DFT results

ScInW2N6 [Pm] | DFT (PBEsol) | direction-averaged hole mass m_h (harmonic mean) 0.855 m0 | polycrystalline shear modulus in the Voigt-Reuss-Hill approximation 45.14 GPa | modulus of elasticity (Hill average) 119.2 GPa | ω_max(Γ) of the simulation cell 956.2 1/cm | energy relative to the composition-weighted average of ScWN3 and InWN3 in their P21/m forms 21.83 meV atom⁻¹ | ν (Hill average) 0.320
Sr2PbO4 [I4/mmm, tetragonal] | DFT (r2SCAN) | direction-averaged hole mass m_h (harmonic mean) 0.658 m0